LiPuBr5 [C2/c] by r2SCAN+U → formation enthalpy -1.58 eV atom⁻¹
orthorhombic LaY2Ir [Pnma] by r2SCAN → formation enthalpy -0.57 eV atom⁻¹